DFT results

r2SCAN meta-GGA predicts that Au3CsO2 (P-3m1, no. 164) has a CBM effective mass of 1.33 m_e.
DFT (PBEsol) predicts that SnAl2SrO6 (R32, no. 155) has a CBM effective mass of 0.26 m_e.
r2SCAN meta-GGA predicts that disodium disilicate (Na2Si2O5) (Ccc2, no. 37) (+0.5% (001) biaxial strain) has a CBM effective mass of 0.52 m_e.
DFT (PBEsol) gives LiNa2S3 (Amm2, no. 38) (+1% (001) biaxial strain) a CBM effective mass of 0.34 m_e.
DFT (PBE) gives MoWO6 (P4cc, no. 103) (+1% (001) biaxial strain) (remark: doubtful: the result may have an error that comes from the set-up or the analysis) a CBM effective mass of 0.23 m_e.
RPBE gives niobyl arsenate (NbAsO5) (P4/nmm, no. 129) (+2% uniaxial deformation along [110]) a CBM effective mass of 0.47 m_e.
revPBE predicts that aluminium nitride (AlN) has a CBM effective mass of 0.29 m_e.
DFT (PBE) gives Ge3Sc2Se3Te3 (C2/m, no. 12) (+1.6% uniaxial deformation along [001]) (remark: doubtful: the gap is so narrow that the bands may be inverted) a CBM effective mass of 0.61 m_e.
rev-vdW-DF2 predicts that Ge8S2Se5Te (Pm, no. 6) (+2% uniaxial deformation along [100]) has a CBM effective mass of 0.26 m_e.
WC predicts that zinc-blende AlAs (F-43m) (-1.5% uniaxial strain along [111]) (remark: doubtful: the result may have an error that comes from the set-up or the analysis) has a CBM effective mass of 0.31 m_e. As measured, unstrained AlAs (F-43m) has an electron mass of 0.71 m_e (low temperature).
GFN1-xTB (tight binding) predicts that titanium trisulphide (TiS3) (P21/m, no. 11) (+1.5% biaxial strain in (001), no Poisson relaxation) (remark: doubtful) has a CBM effective mass of 2.77 m_e.
DFT (PBE) gives MgPb2SeTe2 (P-3m1, no. 164) a CBM effective mass of 0.24 m_e.
r2SCAN meta-GGA predicts that a sheet of CdTeMoO6 has a CBM effective mass of 1.09 m_e.
DFT (PBE) gives AlGaScN3 (I4mm, no. 107) (-2% (001) biaxial strain) (remark: doubtful) a CBM effective mass of 0.23 m_e.
PBE+D3(BJ) gives BiCdO2Cl (P21/m, no. 11) (-1% uniaxial deformation along [001]) a CBM effective mass of 0.66 m_e.
DFT (PBE) predicts that Al5Ga2P2As5 (R3m, no. 160) has a CBM effective mass of 0.09 m_e.
DFT (PBE) gives Ti2PbCaO6 (P4mm, no. 99) (+0.75% uniaxial deformation along [110]) (remark: doubtful) a CBM effective mass of 0.91 m_e.
r²SCAN+rVV10 predicts that PbCdSe2 (Cm) (remark: doubtful: the gap is so narrow that the bands may be inverted) has a CBM effective mass of 0.46 m_e.
PBE+D3(BJ) predicts that GaB3N3P (Pmm2) (remark: doubtful) has a CBM effective mass of 0.61 m_e.
PBEsol+D3(BJ) predicts that Cs2LiBiCl6 (P4/mmm) has a CBM effective mass of 0.21 m_e.
SCAN gives chromium(III) vanadate-III (ε = -1.5% along [001], all other strain components zero) a CBM effective mass of 1.10 m_e.
DFT (PBE) predicts that BaCaTi2O6 (P4/mmm) has a CBM effective mass of 0.59 m_e.
DFT (PBE) predicts that Mg6SnZnSe8 (C2/m) (remark: doubtful: the gap is so narrow that the bands may be inverted) has a CBM effective mass of 0.28 m_e.
DFT (PBEsol) gives PbTiBa2O6 (Amm2, no. 38) (ε = -4.5% along [100], all other strain components zero) a CBM effective mass of 0.78 m_e.